{"compound": "the aqueous cleavage of the Si-O bond of Si(OH)2F-OSiH3 (a cluster model of SiO2) by OH⁻", "system": "3 further explicit waters, etchant at 1 mol/L, associative path", "method": "LC-ωPBE-D3(BJ)/SMD//B3LYP-D4", "remark": "this method missed its lab check", "Gibbs energy barrier at 25 °C (largest rise from the reactants or any minimum reached first) [kJ/mol]": 55.2, "log10 of the Eyring rate per bond in s⁻¹ (25 °C, 1 mol/L of etchant)": 3.1}